Computed values

With DFT-r2SCAN, we obtain for a neutral Ga-on-Ti antisite in TiPt2Ga [Pmmn] (32-atom cell) a N(E) within ~0.4 eV of E_F of 0.508 states/eV per atom.

Calculations on hexagonal Cu3Ta4 [P6/mmm, hexagonal] with mBEEF yield a N(E) within ~0.4 eV of E_F of 0.781 states/eV per atom.

Calculations on a Mo(Cr) center in C11b AlCr2 [I4/mmm, tetragonal] (5.56% Mo doping) with MS0 yield a N(E) within ~0.4 eV of E_F of 0.637 states/eV per atom.

With DFT-r2SCAN, we obtain for a Mn(Fe) center in CuAl2-type FeGe2 (1 in every 8 substituted) a N(E) within ~0.4 eV of E_F of 0.398 states/eV per atom, a spin polarization near E_F of -2.70 %, a net spin magnetic moment per cell of 13.97 Bohr magnetons and a largest single-site spin moment (m_max) of 2.486 Bohr magnetons.

With DFT-HSE06, we obtain for hexagonal AgAu5 [P-6m2, hexagonal] a N(E) within ~0.4 eV of E_F of 0.246 states/eV per atom.

Calculations on monoclinic V2Mo2S5Se3 [Pm, monoclinic] with vdW-DF2 yield a N(E) within ~0.4 eV of E_F of 0.559 states/eV per atom.

Calculations on Zn substituting for Si in Cu5Si2S7 [P1] (1 in 4) with DFT-PBEsol yield a N(E) within ~0.4 eV of E_F of 0.478 states/eV per atom.

Calculations on monoclinic Sn2Au3Sb [C2/c, monoclinic] with DFT-PBEsol yield a N(E) within ~0.4 eV of E_F of 0.381 states/eV per atom, a VRH shear modulus G of 17.75 GPa, an E_Hill of 49.43 GPa, a ν (Hill average) of 0.393, a longitudinal sound speed in the polycrystalline material of 3.073 km s⁻¹ and a v_t (polycrystal) of 1.292 km s⁻¹.

With WC, we obtain for trigonal Mo2Hf2C3Si [P3m1, trigonal] a N(E) within ~0.4 eV of E_F of 0.433 states/eV per atom.

Calculations on monoclinic Sn2Si5C4Ge3 [Cm, monoclinic] with rev-vdW-DF2 yield a N(E) within ~0.4 eV of E_F of 0.156 states/eV per atom.

With DFT-PBEsol, we obtain for rhombohedral Sn2In6Au7 [R3, rhombohedral] a N(E) within ~0.4 eV of E_F of 0.380 states/eV per atom.

With DFT-HSE06, we obtain for a neutral In vacancy in SrInBi2 [P4/mmm] (32-atom cell) a N(E) within ~0.4 eV of E_F of 0.417 states/eV per atom.

With DFT-HSE06, we obtain for a neutral O interstitial in NiCu15 [P-6m2] (48-atom cell) a N(E) within ~0.4 eV of E_F of 0.238 states/eV per atom.

Calculations on tetragonal Fe4CaSr3O12 [P4/mmm, tetragonal] with DFT-HSE06 yield a N(E) within ~0.4 eV of E_F of 0.086 states/eV per atom, a spin polarization near E_F of 99.39 % and a largest single-site spin moment (m_max) of 3.604 Bohr magnetons.

Calculations on rhombohedral IrLiF6 [R-3, rhombohedral] with r²SCAN+rVV10 yield a N(E) within ~0.4 eV of E_F of 0.421 states/eV per atom, a spin polarization near E_F of -99.64 % and a largest single-site spin moment (m_max) of 1.036 Bohr magnetons.

With SCAN, we obtain for a Cu(Au) (q = 0) center in hexagonal Cu3Au [P63/mmc, hexagonal] (supercell size: 24 atoms) (remark: doubtful) a N(E) within ~0.4 eV of E_F of 0.318 states/eV per atom.

Calculations on a Li(Mg) center in tetragonal RhMg2 [I4/mcm, tetragonal] (1 in every 16 substituted) with DFT-PBEsol yield a N(E) within ~0.4 eV of E_F of 0.491 states/eV per atom.

With rev-vdW-DF2, we obtain for a Bi(Nb) center in rock salt NbC [Fm-3m, cubic] (1 in every 16 substituted) a N(E) within ~0.4 eV of E_F of 0.334 states/eV per atom.

With DFT-r2SCAN, we obtain for a Zn(Co) center (next to 10 Co and 2 W) in tetragonal Co8W [I4/mmm, tetragonal] (1 in every 24 substituted) a N(E) within ~0.4 eV of E_F of 0.966 states/eV per atom, a spin polarization near E_F of -35.91 %, a net spin magnetic moment per cell of 35.41 Bohr magnetons and a largest single-site spin moment (m_max) of 1.796 Bohr magnetons.

With DFT-PBEsol, we obtain for ZrCoNiIn [F-43m] a N(E) within ~0.4 eV of E_F of 0.822 states/eV per atom, a spin polarization near E_F of -9.56 % and a largest single-site spin moment (m_max) of 0.622 Bohr magnetons.

With HSEsol, we obtain for a v(Mo) (q = 0) center in tetragonal Cr5Mo4 [I4/mmm, tetragonal] (supercell size: 27 atoms) a N(E) within ~0.4 eV of E_F of 0.539 states/eV per atom.

Calculations on a F(S) center in hexagonal Hf2S [P63/mmc, hexagonal] (1 in every 8 substituted) with OFR2 yield a N(E) within ~0.4 eV of E_F of 0.554 states/eV per atom.

Calculations on Cr substituting for Sn in Ti3Sn [Pm-3m] (1 in 8) with LAK yield a N(E) within ~0.4 eV of E_F of 1.191 states/eV per atom.

With MS-PBEl, we obtain for Pb substituting for W in hexagonal WC [P-6m2] (1 in 18) a N(E) within ~0.4 eV of E_F of 0.195 states/eV per atom.